{"formula": "orthorhombic Ti2NbVSi4", "sg": "Pmmm, no. 47", "case": "biaxially strained by +3% in the (001) plane", "xc": "PBE", "longest distance from Si to its first shell of neighbours [Å]": 2.961, "strain normal to the (001) plane [%]": -2.881}
{"formula": "CdZnTe2", "sg": "P3m1", "case": "+1.5% biaxial strain in the (0001) plane", "xc": "PBEsol+D3", "lowest optical phonon at the zone centre (negative if imaginary) [cm⁻¹]": 31.71}
{"formula": "zinc-blende InP", "sg": "F-43m", "case": "-2% biaxial strain in the (001) plane", "xc": "GW (G₀W₀@PBE)", "calculated smallest direct gap [eV]": 0.939, "experimental value": "unstrained InP (F-43m): band gap = 1.35 eV (300 K)"}
{"formula": "trigonal Mo2Al2CN3", "sg": "P3m1, no. 156", "xc": "PBE", "volume [Å³/atom]": 9.8}
{"formula": "Janus SnSSe", "case": "P = 1 GPa", "xc": "PBE+D3(BJ)", "remark": "doubtful", "mean electronic relative permittivity": 10.99}
{"formula": "orthorhombic ScB7N8", "sg": "Imm2, no. 44", "xc": "PET-OMat-S (machine-learned potential)", "remark": "doubtful: it includes the strain energy of another functional's geometry", "formation energy [eV/atom]": -0.72}
{"formula": "Na3Ca2Cl7", "sg": "I4/mmm", "xc": "MACE-MPA-0 (machine-learned potential)", "lowest optical phonon at the zone centre (negative if imaginary) [cm⁻¹]": -94.91}
{"formula": "half-Heusler NbRuSb", "xc": "PBE", "Poisson's ratio (Hill average)": 0.327, "longitudinal speed of sound in a polycrystal [km/s]": 5.385, "transverse speed of sound in a polycrystal [km/s]": 2.730, "elastic Debye temperature [K]": 337.5}